Computed values

formula & symmetry & system & theory & remark & result \\
\hline
double perovskite barium magnesium tungstate & - & O vacancy & DD-RSH-CAM & further charges may be stable & Ec − ε(0/1+) 1.17 eV \\
Eckstrom–Adcock carbide (Fe7C3) & P63mc, hexagonal & - & r²SCAN + SOC & - & orbital magnetic moment of carbon with spins along c -0.002 μ_B; local orbital moment on C for spin quantisation along the a axis -0.002 μ_B \\
3C-silicon carbide & - & vacancy-assisted diffusion of substitutional P on Si sites, charge state +1 & DFT (r2SCAN) & With closed shells: In r2SCAN the search met a form with two or more host atoms on other elements' sites, 3.4 eV under the path's top; only the highest hops were relaxed with spin polarisation; At the saddle of hop 3, ⟨S²⟩ is above 1, so a quintet or higher spin is mixed in too; At the saddle of hop 3, a fresh start with opposite moments came out 0.11 eV below the relaxed run, with a largest force of 0.31 eV/Å & migration barrier at least along [1 0 0] 5.63 eV; maximum E_saddle among steps that move the dopant 5.63 eV \\
NiSnOS & P-1, triclinic & - & DFT (r2SCAN) & - & splitting between the top valence band and the next same-spin band 0.29 eV \\
Ba2ZrTiO6 & Fm-3m & F on O's site, in the growth that favours it most & r²SCAN with HSE06 band edges & further charges may be stable & formation energy E_f of the defect with charge 0 for a Fermi level at the top of the valence band 0.30 eV \\
CeAcPa2O8 & I-4m2 & - & hybrid DFT (HSE06) & - & theoretical band-gap energy 1.78 eV \\
InRhO3 & Pnma & - & GW (G0W0@r²SCAN) & - & theoretical min. direct gap 1.69 eV; theoretical Eg (with SOC) 1.68 eV; theoretical lowest direct energy gap with spin–orbit effects 1.68 eV \\
Sr4CdZn & P4/mmm, tetragonal & - & DFT (r2SCAN) & - & DOS at the Fermi level 0.53 per eV per atom; Sommerfeld constant without mass enhancement 7.50 mJ/(mol K²) \\